{"compound": "orthorhombic HfPtPd2", "space_group": "Cmcm, No. 63", "system": "neutral Pt antisite on the Hf site (Pt_Hf), 32-atom cell", "method": "GGA-PBEsol", "N(E) within ~0.4 eV of E_F [states/eV per atom]": 0.429}
{"compound": "Au3Cu2In", "space_group": "Cmmm", "method": "HSE", "N(E) within ~0.4 eV of E_F [states/eV per atom]": 0.236}
{"compound": "cubic ScAgZn2", "space_group": "Fm-3m, No. 225", "method": "HSE", "N(E) within ~0.4 eV of E_F [states/eV per atom]": 0.300}
{"compound": "triclinic La6SnP2Se3", "space_group": "P-1, No. 2", "system": "neutral P vacancy (V_P), 36-atom cell", "method": "HSE", "N(E) within ~0.4 eV of E_F [states/eV per atom]": 0.332}